Simulation summary

Q: What does HSE06 (partly with r2SCAN force constants) + T-matrix and Boltzmann transport give for a tantalum dopant on a silicon site in 4H-SiC in P63mc, #186 (4H, Si(k) site, q = +1, free-carrier scattering neglected, directionally averaged) (remark: the same calculation in r2SCAN missed its lab check on dopants that give free carriers; the defect's scattering is probably a little low; from a small supercell, whose images affect the defect strongly)?
A: The n_defect for a 10% reduction in κL at 300 K is 7.7e+17 per cm³ and the n_defect for a 50% reduction in κL at 300 K is 2.6e+19 per cm³.